Computed values

- chalcopyrite MgGeP$_2$: HSE06 hybrid DFT theoretical least direct gap 2.11 eV [expt.: MgGeP2 (sphalerite, F-43m): band gap = 2.0 eV]
- SnBa$_2$GeO$_6$ [#194]: r2SCAN meta-GGA theoretical least direct gap 1.84 eV
- SnTi$_2$O$_5$ [#11]: r2SCAN+rVV10 theoretical least direct gap 0.35 eV
- Ba3Sm2O6 [R-3c]: r2SCANh (remark: 4f levels left out) theoretical least direct gap 4.58 eV, theoretical band gap with spin-orbit coupling 4.52 eV